DFT results

1. IrCuAl4 (space group #97), neutral oxygen in an interstitial position, 24-atom supercell, referenced to the pure elements: SCAN (remark: doubtful: it includes the strain energy of another functional's geometry) formation energy E_f -4.2 eV
2. GeSi5N8 (space group #6), sulfur dopant on a nitrogen site (site 1 of 8), 1/24 substitution: DFT (LDA) calculated largest E_g near the Fermi energy 3.583 eV, calculated electronic gap between occupied and empty levels 0.000 eV
3. α-cristobalite silicon(IV) oxide: DFT-PBEsol (remark: doubtful: it includes the strain energy of another functional's geometry) E_form -2.8 eV/atom [experiment: formation enthalpy = -909.5 kJ/mol (α-cristobalite, 298 K)]
4. InAl3P2As2 (space group #6), silicon dopant on a phosphorus site (next to 3 Al and 1 In), (001) biaxial strain ε = +2.4% ({0001} in hexagonal indices), substitution fraction 1/8: DFT-r2SCAN (remark: doubtful: the moment doesn't fit the electron count, so bands are partly filled on this k-mesh) total spin magnetic moment of the cell 0.689 μB, maximum local spin moment 0.083 μB